First-principles data

Within r²SCAN's bands fitted to HSE06's (with spin-orbit coupling), orthorhombic LiGa6Si in Cmc21, #36 is found to have an input bandgap (HSE06+SOC) of 1.27 eV.

triclinic In2GaAlSiTe4 in P1, #1 (temperature: 600, bands: hse06, carriers: electrons, doping: 19) was studied in r²SCAN's bands fitted to HSE06's (with spin-orbit coupling), where its input bandgap (HSE06+SOC) equals 1.70 eV.

Within r²SCAN's bands fitted to HSE06's (with spin-orbit coupling), rhombohedral Li3Zr4Ni4In3Pb in R3m, #160 (temperature: 300, bands: hse06, carriers: electrons, doping: 19) is found to have an input bandgap (HSE06+SOC) of 0.63 eV.

Ba2SiSb2As2 in Fdd2 (temperature: 300, bands: hse06, carriers: electrons, doping: 19) was studied in r²SCAN's bands fitted to HSE06's (with spin-orbit coupling), where its input bandgap (HSE06+SOC) equals 0.72 eV.

tetragonal CaPbSe2 in P4/mmm, #123 was studied in r²SCAN's bands fitted to HSE06's (with spin-orbit coupling), where its input bandgap (HSE06+SOC) equals 0.27 eV.

Within r²SCAN's bands fitted to HSE06's (with spin-orbit coupling), Ba3Al2Sb4 in C2/c (temperature: 900, bands: hse06, carriers: holes, doping: 19) is found to have an input bandgap (HSE06+SOC) of 1.12 eV.

Within r²SCAN's bands fitted to HSE06's (with spin-orbit coupling), β-InSe in P63/mmc, #194 is found to have an input bandgap (HSE06+SOC) of 1.19 eV.

Within r²SCAN's bands fitted to HSE06's (with spin-orbit coupling), cubic ordered In0.25Al0.75Sb in P-43m, #215 is found to have an input bandgap (HSE06+SOC) of 1.27 eV.

tetragonal ZnGaAlGeN4 in I-4, #82 (temperature: 600, bands: hse06, carriers: holes, doping: 21) was studied in r²SCAN's bands fitted to HSE06's (with spin-orbit coupling), where its input bandgap (HSE06+SOC) equals 3.55 eV.

monoclinic ZrSn2Se4 in C2/m, #12 was studied in r²SCAN's bands fitted to HSE06's (with spin-orbit coupling), where its input bandgap (HSE06+SOC) equals 1.16 eV.

orthorhombic BaCu2SnTe4 in Ama2, #40 (temperature: 300, bands: hse06, carriers: holes, doping: 19) was studied in r²SCAN's bands fitted to HSE06's (with spin-orbit coupling), where its input bandgap (HSE06+SOC) equals 0.80 eV.

Within r²SCAN's bands fitted to HSE06's (with spin-orbit coupling), tetragonal Zn2AuInTe4 in I-4, #82 (temperature: 600, bands: hse06, carriers: holes, doping: 19) is found to have an input bandgap (HSE06+SOC) of 0.77 eV.

trigonal AgCuSc2Te4 in P3m1, #156 (temperature: 900, bands: hse06, carriers: electrons, doping: 19) was studied in r²SCAN's bands fitted to HSE06's (with spin-orbit coupling), where its input bandgap (HSE06+SOC) equals 0.66 eV.

Within r²SCAN's bands fitted to HSE06's (with spin-orbit coupling), monoclinic ordered Mg0.25Zn0.75Sb in P21, #4 (temperature: 600, bands: hse06, carriers: holes, doping: 19) is found to have an input bandgap (HSE06+SOC) of 0.68 eV.

Within r²SCAN's bands fitted to HSE06's (with spin-orbit coupling), triclinic CaMo2O4 in P-1, #2 (temperature: 900, bands: hse06, carriers: electrons, doping: 19) is found to have an input bandgap (HSE06+SOC) of 1.75 eV.

Zr10Co5Ir4CuSn2Bi8 in P-4 (temperature: 900, bands: hse06, carriers: electrons, doping: 19) was studied in r²SCAN's bands fitted to HSE06's (with spin-orbit coupling), where its input bandgap (HSE06+SOC) equals 0.89 eV.

Within r²SCAN's bands fitted to HSE06's (with spin-orbit coupling), triclinic GaGe2SbTe6 in P1, #1 is found to have an input bandgap (HSE06+SOC) of 0.67 eV.

Within r²SCAN's bands fitted to HSE06's (with spin-orbit coupling), LaMo3O6 in P-1 (temperature: 900, bands: hse06, carriers: electrons, doping: 19) is found to have an input bandgap (HSE06+SOC) of 1.61 eV.

Within r²SCAN's bands fitted to HSE06's (with spin-orbit coupling), monoclinic PbSn2GeTe4 in Cm, #8 (temperature: 600, bands: hse06, carriers: electrons, doping: 19) is found to have an input bandgap (HSE06+SOC) of 0.40 eV.

tetragonal BaCu2O2 in I41/amd, #141 (temperature: 300, bands: hse06, carriers: holes, doping: 19) was studied in r²SCAN's bands fitted to HSE06's (with spin-orbit coupling), where its input bandgap (HSE06+SOC) equals 2.71 eV.

hexagonal CsSnSb in P63mc, #186 (temperature: 600, bands: hse06, carriers: electrons, doping: 19) was studied in r²SCAN's bands fitted to HSE06's (with spin-orbit coupling), where its input bandgap (HSE06+SOC) equals 0.47 eV.

rhombohedral PdBr2 in R-3, #148 was studied in r²SCAN's bands fitted to HSE06's (with spin-orbit coupling), where its input bandgap (HSE06+SOC) equals 2.27 eV.

stannite Cu2HgSiTe4 (temperature: 600, bands: hse06, carriers: holes, doping: 19) was studied in r²SCAN's bands fitted to HSE06's (with spin-orbit coupling), where its input bandgap (HSE06+SOC) equals 0.64 eV.

tetragonal Cu2CdSiS4 in I-42m, #121 (temperature: 600, bands: hse06, carriers: holes, doping: 21) was studied in r²SCAN's bands fitted to HSE06's (with spin-orbit coupling), where its input bandgap (HSE06+SOC) equals 2.29 eV.

monoclinic Se2S in C2, #5 was studied in r²SCAN's bands fitted to HSE06's (with spin-orbit coupling), where its input bandgap (HSE06+SOC) equals 2.23 eV.

monoclinic Sb2Te3 in C2/m, #12 (temperature: 600, bands: hse06, carriers: electrons, doping: 19) was studied in r²SCAN's bands fitted to HSE06's (with spin-orbit coupling), where its input bandgap (HSE06+SOC) equals 0.41 eV.

BiCdTeI3 in P3m1 (temperature: 900, bands: hse06, carriers: electrons, doping: 19) was studied in r²SCAN's bands fitted to HSE06's (with spin-orbit coupling), where its input bandgap (HSE06+SOC) equals 0.87 eV.

Cu2BeGeTe4 in I-4 was studied in r²SCAN's bands fitted to HSE06's (with spin-orbit coupling), where its input bandgap (HSE06+SOC) equals 0.70 eV.

triclinic ordered SiTe0.5S0.5 in P1, #1 (temperature: 900, bands: hse06, carriers: holes, doping: 19) was studied in r²SCAN's bands fitted to HSE06's (with spin-orbit coupling), where its input bandgap (HSE06+SOC) equals 1.07 eV.

Within r²SCAN's bands fitted to HSE06's (with spin-orbit coupling), monoclinic AuAlSnTe4 in C2, #5 is found to have an input bandgap (HSE06+SOC) of 0.65 eV.

tetragonal CaSnTe2 in P4/nmm, #129 (temperature: 300, bands: hse06, carriers: holes, doping: 19) was studied in r²SCAN's bands fitted to HSE06's (with spin-orbit coupling), where its input bandgap (HSE06+SOC) equals 0.73 eV.

Within r²SCAN's bands fitted to HSE06's (with spin-orbit coupling), In4S3 in Cmc21 (temperature: 600, bands: hse06, carriers: holes, doping: 19) is found to have an input bandgap (HSE06+SOC) of 0.99 eV.